{"formula": "MoP (molybdenum phosphide)", "sg": "P3m1, no. 156", "case": "rhenium substituting for molybdenum, 1/18 substitution", "xc": "PET-MAD-S 1.6 (machine-learned potential)", "energy of substitution [eV]": 0.90}
{"formula": "Ta2Ru3Al", "sg": "P4/mmm, no. 123", "case": "(101) surface, 8.8 Å slab", "xc": "AM05", "vacuum work function [eV]": 3.29}
{"formula": "Ca2Rh", "sg": "I4/mcm", "case": "neutral Rh vacancy, 24-atom cell, Ca-rich", "xc": "r2SCAN meta-GGA", "E_form [eV]": 0.15}
{"formula": "Ti10PtSb5", "sg": "I422, no. 97", "case": "neutral titanium vacancy (6-fold site), vs. pure elements, 32 atoms/cell", "xc": "r2SCAN meta-GGA", "E_form [eV]": 1.76}
{"formula": "Sr2CdSb2", "sg": "Cmc21", "case": "(100) surface, 7.1 Å film", "xc": "HSE06 hybrid DFT", "theoretical VBM–CBM gap [eV]": 0.87}
{"formula": "IrRh2In4", "sg": "R-3m, no. 166", "case": "(10-11) surface, 7.7 Å slab", "xc": "HSE06 hybrid DFT", "theoretical VBM–CBM gap [eV]": 0.00}
{"formula": "TiRh2Si", "sg": "I4/mmm, no. 139", "case": "neutral antisite titanium on the rhodium sublattice, 32-atom supercell", "xc": "HSE12s", "electronic density of states near the Fermi level (within about 0.4 eV) [states/eV per atom]": 0.240}
{"formula": "Zr5Pb3Sb", "sg": "P6_3/mcm, no. 193", "case": "neutral zirconium vacancy (7-fold site), vs. pure elements, 36 atoms/cell", "xc": "GGA-PBEsol", "E_form [eV]": 1.86}
{"formula": "Ru5RhPt2", "sg": "P3m1, no. 156", "case": "(11-20) surface, 5.4 Å slab", "xc": "r2SCAN+SOC", "vacuum work function [eV]": 4.72}
{"formula": "RbAg3Se2", "sg": "P-3m1, no. 164", "xc": "SG4", "heat of formation [eV atom⁻¹]": -0.35}
{"formula": "Ba2AgCu", "sg": "P2_1/m, no. 11", "case": "(010) surface, 6.9 Å slab", "xc": "PET-OMAD-S (machine-learned potential)", "γ_surf [J/m²]": 0.43}
{"formula": "Ca4AuAgN2", "sg": "Pm, no. 6", "case": "neutral calcium vacancy (site 1 of 4), vs. pure elements, 32 atoms/cell", "xc": "AM05", "remark": "doubtful: it includes the strain energy of another functional's geometry", "E_form [eV]": 3.96}
{"formula": "Mg2Pd", "sg": "I4/mcm", "case": "(101) surface, 4.2 Å film", "xc": "MS-PBEl", "remark": "doubtful", "electronic density of states near the Fermi level (within about 0.2 eV) [states/eV per atom]": 0.447}
{"formula": "Pd2Si5GeP4", "sg": "P1, no. 1", "xc": "HSE06 hybrid DFT", "heat of formation [eV atom⁻¹]": -0.30}
{"formula": "Y2TaPd9", "sg": "P4/mmm", "case": "neutral Pd vacancy (site 4 of 4), 24-atom cell", "xc": "r2SCAN meta-GGA", "electronic density of states near the Fermi level (within about 0.4 eV) [states/eV per atom]": 0.202}
{"formula": "WTi2C2Si", "sg": "P3m1, no. 156", "case": "neutral antisite silicon on the tungsten sublattice (3-fold site), vs. pure elements, 48 atoms/cell", "xc": "r2SCAN+D3(BJ)+SOC", "remark": "doubtful: it includes the strain energy of another functional's geometry", "E_form [eV]": 1.58}
{"formula": "La2Pd5Ge2", "sg": "P4/mmm, no. 123", "case": "neutral antisite palladium on the lanthanum sublattice (12-fold site), 36-atom supercell", "xc": "GGA-PBEsol", "electronic density of states near the Fermi level (within about 0.4 eV) [states/eV per atom]": 0.548}
{"formula": "TlI3 (thallium(I) triiodide)", "sg": "Pnma, no. 62", "case": "(010) surface, 12.4 Å slab", "xc": "HSE06 hybrid DFT", "avg. NN distance r_NN [Å]": 3.038, "separation of the film's two opposite outermost atomic planes [Å]": 10.34, "minimum distance between any two atoms [Å]": 2.821}
{"formula": "TiRhPdCu", "sg": "Pmmm, no. 47", "case": "neutral antisite palladium on the titanium sublattice, 32-atom supercell", "xc": "SOGGA11", "electronic density of states near the Fermi level (within about 0.4 eV) [states/eV per atom]": 0.412}
{"formula": "PuOBr (plutonium oxybromide)", "sg": "P4/nmm, no. 129", "case": "(100) surface, 6.1 Å slab", "xc": "GGA-PBEsol", "γ_surf [J/m²]": 0.82}
{"formula": "TiCu2Al", "sg": "P2/m, no. 10", "case": "neutral antisite titanium on the aluminum sublattice, 36-atom supercell", "xc": "r2SCAN meta-GGA", "mean radial shift ⟨Δr⟩ of the defect's first neighbours (negative if inward) [Å]": 0.039, "maximum host-atom displacement [Å]": 0.162}
{"formula": "ZrTaSi", "sg": "P-62m, no. 189", "xc": "GGA-PBEsol", "V/N [Å³ per atom]": 17.5}
{"formula": "HfFe2Al", "sg": "P4/mmm", "xc": "BEEF-vdW", "electronic density of states near the Fermi level (within about 0.4 eV) [states/eV per atom]": 1.040, "spin polarisation of the electronic states near the Fermi level [%]": -39.11, "maximum local spin moment [Bohr magnetons]": 0.401}
{"formula": "VZn2Ga", "sg": "P4/mmm, no. 123", "case": "neutral antisite vanadium on the zinc sublattice, 32-atom supercell", "xc": "GGA-PBEsol", "electronic density of states near the Fermi level (within about 0.4 eV) [states/eV per atom]": 0.458}
{"formula": "Fe3Al2Si", "sg": "P63/mmc", "case": "(10-10) surface, 12.4 Å film", "xc": "HISS", "theoretical VBM–CBM gap [eV]": 0.00}
{"formula": "InGa3AlP5", "sg": "Cm, no. 8", "case": "(010) surface, 3.9 Å slab", "xc": "HSE06 hybrid DFT", "γ_surf [J/m²]": 0.65}
{"formula": "Zr6GeSb2", "sg": "P31m, no. 157", "case": "neutral antimony vacancy, vs. pure elements, 27 atoms/cell", "xc": "HSE06 hybrid DFT", "remark": "doubtful: it includes the strain energy of another functional's geometry", "E_form [eV]": 4.74}
{"formula": "La2PdO2", "sg": "I4/mmm, no. 139", "case": "(100) surface, 5.9 Å slab", "xc": "r2SCAN meta-GGA", "avg. NN distance r_NN [Å]": 2.394, "separation of the film's two opposite outermost atomic planes [Å]": 4.081, "minimum distance between any two atoms [Å]": 2.249}
{"formula": "TiCoAl", "sg": "I4mm, no. 107", "case": "neutral cobalt vacancy, 27-atom supercell", "xc": "r2SCAN meta-GGA", "remark": "doubtful: the result may have an error that comes from the set-up or the analysis", "mean radial shift ⟨Δr⟩ of the defect's first neighbours (negative if inward) [Å]": -0.019}
{"formula": "La6RuIr2Rh", "sg": "R3, no. 146", "case": "neutral antisite ruthenium on the iridium sublattice (next to 6 La and 1 Ru), 30-atom supercell", "xc": "r2SCAN meta-GGA", "mean radial shift ⟨Δr⟩ of the defect's first neighbours (negative if inward) [Å]": -0.028, "maximum host-atom displacement [Å]": 0.036}
{"formula": "Sr2Pd4ZnP3", "sg": "P-4m2, no. 115", "case": "copper substituting for palladium (site 1 of 3), 1/16 substitution", "xc": "r2SCAN meta-GGA", "electronic density of states near the Fermi level (within about 0.4 eV) [states/eV per atom]": 0.434}
{"formula": "Ti3Pt3Ge2Si", "sg": "Imm2, no. 44", "case": "(100) surface, 6.2 Å slab", "xc": "HSE06 hybrid DFT", "theoretical VBM–CBM gap [eV]": 0.00}